First-principles data

Q: What does AM05 give for CeNaP2Se6 [P2_1/c]?
A: The spin moment of Ce is 0.95 μB.

Q: What does PBE0 give for In5CoCe [P4/mmm]?
A: The spin moment of Ce is 1.06 μB and the spin moment of Co is 1.91 μB.

Task: estimate the MS2 result for B1 CeN.
Answer: spin moment of Ce 0.56 μB

Task: estimate the r2SCAN+D3 result for Ru2CeSi2 [I4/mmm].
Answer: spin moment of Ce 0.81 μB